According to r2SCAN meta-GGA, Fe3CoB4 (#6) (remark: doubtful: it includes the strain energy of another functional's geometry) has a formation energy from the elements of -0.2 eV/atom.

In the lab, TlSe (I4/mcm) shows a formation enthalpy of -61.1 kJ/mol, or -0.317 eV/atom (tetragonal, 298 K). According to rev-vdW-DF2, tetragonal TlSe (I4/mcm) has a formation energy from the elements of -0.3 eV/atom.

According to r2SCAN meta-GGA, vacancy-ordered double perovskite Rb2SnBr6 has a formation energy from the elements of -1.5 eV/atom.

At the RPBE level, SnSi7Ge7C (#160) (remark: doubtful: it includes the strain energy of another functional's geometry) shows a formation energy from the elements of 0.2 eV/atom.